Computed values

Calculations on Sn2Sb2Te5 (P-3m1) with r2SCAN+rVV10 yield a bulk over shear modulus of 1.77, a longitudinal sound speed of 2.95 km/s, a transverse sound speed of 1.68 km/s, a mean sound speed of 1.86 km/s, a Debye temperature of 174 K and a minimum lattice thermal conductivity of 0.34 W/(m K).

Calculations on La2FeN3 (C2/c) with DFT (r2SCAN) yield a field gradient Vzz (Fe) of 3.07 ×10²¹ V/m² and a field gradient's asymmetry (Fe) of 0.81.

With DFT (r2SCAN), we obtain for SrY2Ag (P4mm) a nearest neighbours (Y–Ag) of 3.06 Å, a nearest neighbours (Sr–Ag) of 3.45 Å and a nearest neighbours (Y–Y) of 3.56 Å.

With DFT (r2SCAN), we obtain for Ca8IrAu2 (Cm) a mean Bader charge (Ca) of 1.11 e, a mean Bader charge (Ir) of -3.41 e and a mean Bader charge (Au) of -2.75 e.

With r2SCAN+rVV10, we obtain for C10H11Cl4GaN2 (Cmc2_1) a mean Bader basin volume (N) of 14.8 Å³, a mean Bader basin volume (H) of 5.8 Å³, a mean Bader basin volume (Ga) of 10.7 Å³, a mean Bader basin volume (C) of 10.7 Å³ and a mean Bader basin volume (Cl) of 34.5 Å³.

With r2SCAN + spin-orbit coupling, we obtain for K5CuO2Se (P4/mmm) a r2SCAN gap with the coupling of 1.48 eV.

Calculations on Sc6FeGe2 (P-62m) with DFT (r2SCAN) yield a mean interband ε2 from 800 to 2500 nm of 35.

Calculations on ErMgAg (P-62m) with DFT (r2SCAN) yield a shear modulus of 19.7 GPa, a Young's modulus of 53.6 GPa, a Poisson ratio of 0.36, a density of 7.28 g/cm³, a hydrostatic bulk modulus of 64.5 GPa and a universal anisotropy index of 2.9.